First-principles data

amorphous SiO2 with 4.1 OH per nm², tricarbonyl(trimethylenemethane)ruthenium adsorbed on a full inhibitor layer of pivalic acid (bound by tBuCOOH + OH* → C5H9O2* + H2O; 2.8 per nm²), 1.45 nm² cell by r2SCAN+rVV10 (remark: one patch of a glass that a learned potential made; the slab has a lower form) -> shortest distance from the molecule's H to an inhibitor's O 2.47 Å, height of the precursor's Ru above the undisturbed layer's top heavy atom 0.0 Å, net Bader charge of the adsorbed molecule 0.00 e
amorphous Si3N4 surface with 4.3 NH2 nm⁻² and 4.3 NH nm⁻², dicarbonyl(cyclopentadienyl)(ethyl)ruthenium adsorbed on a full inhibitor layer of acetylacetone (enol) (bound by Hacac + NH2* → C5H7O2* + NH3; 3.4 per nm²), less one molecule per cell,, in-plane cell area 1.16 nm² by r2SCAN+rVV10 (remark: one patch of a glass that a learned potential made; the slab has a lower form) -> shortest distance from the molecule's H to an inhibitor's O 2.30 Å, height of the precursor's Ru above the undisturbed layer's top heavy atom 0.5 Å, net Bader charge of the adsorbed molecule -0.01 e
pristine W(110), tricarbonyl(cycloheptatriene)molybdenum adsorbed on a full inhibitor layer of acetic acid (bound by AcOH → C2H3O2* + ½ H2; 7.4 per nm²), in-plane cell area 1.48 nm² by r2SCAN+rVV10 -> shortest distance from the molecule's H to an inhibitor's O 2.12 Å, height of the precursor's Mo above the undisturbed layer's top heavy atom 4.1 Å, net Bader charge of the adsorbed molecule -0.09 e
pristine Ru(0001), tetrakis(tert-butoxo)hafnium adsorbed on a full inhibitor layer of acetylacetone (enol) (bound by Hacac → C5H7O2* + ½ H2; 2.5 per nm²), in-plane cell area 1.57 nm² by r2SCAN+rVV10 -> shortest distance from the molecule's H to an inhibitor's O 2.45 Å, height of the precursor's Hf above the undisturbed layer's top heavy atom 0.8 Å, net Bader charge of the adsorbed molecule 0.00 e